Calculated properties

- MgCdV2O7 (C2): GW (G0W0@r²SCAN) calculated band gap 4.8 eV
- trigonal NaInSnF6 (P312), (0001) biaxial strain, ε_∥ = +1%, ε_⊥ = 0: HSE calculated band gap 4.5 eV
- GeSi5 (Imm2), -2.25% uniaxial strain along [010]: TASK calculated band gap 0.7 eV
- trigonal Ti6Sn2O (P-3m1): r²SCAN calculated band gap 0.0 eV
- monoclinic In6P4SbAs (Cm), biaxial ε_∥ = +3%, (010) plane: r²SCAN calculated band gap 0.0 eV
- orthorhombic ZrTi2Nb6 (Fmmm): HSE calculated band gap 0.0 eV
- orthorhombic MgHg2ZnTe4 (Pmm2): GW (G0W0@HSE06) calculated band gap 1.3 eV
- BaAuSi2Ge (I4mm): HSE calculated band gap 0.0 eV
- orthorhombic Al2PAsO8 (Cmmm), under +1.2% shear between [001] and [100]: GGA-PBEsol calculated band gap 1.8 eV
- MgHg2SSe2 (Immm): optB88-vdW calculated band gap 0.0 eV
- hexagonal Ca2Cu2PAs (P-6m2), [1-100] axis strained uniaxially by +1.6%: BEEF-vdW (remark: doubtful: the gap is so narrow that the bands may be crossed or inverted) calculated band gap 0.1 eV
- GaPSSe3 (P1), +1.5% biaxial strain in the (001) plane: GLLB-SC calculated band gap 3.1 eV
- monoclinic Mg2ZrS3O (Cm): r²SCAN+D3(BJ) calculated band gap 2.4 eV
- Tl6MoO12 (R-3): revPBE0 calculated band gap 2.2 eV
- orthorhombic GeSi2 (Imma), 2 GPa: HSE calculated band gap 1.0 eV
- cubic Au3As (Pm-3m): M11 calculated band gap 5.7 eV
- bixbyite In2O3: GGA-PBEsol calculated band gap 1.0 eV [experiment: band gap = 2.8 eV (indirect)]
- Ti2WNi (Fm-3m), +1.5% uniaxial strain along [001], other dimensions held: HSE calculated band gap 0.0 eV
- monoclinic K3Lu3Se2S4 (C2/m): HSE calculated band gap 3.3 eV
- Zr4AgGa (I422), -2.4% uniaxial strain along [100]: r²SCAN+SOC calculated band gap 0.0 eV
- monoclinic ZrPt2S2Se4 (Cm): HSE06+D3(BJ) calculated band gap 1.2 eV
- tetragonal KCl2 (I4/mmm), cell parameters taken from RbCl2: DD-RSH-CAM calculated band gap 7.1 eV
- SrO2 (C2/c): GGA-PBEsol calculated band gap 3.0 eV
- trigonal Ta3MoGe2C2 (P3m1): SOGGA calculated band gap 0.0 eV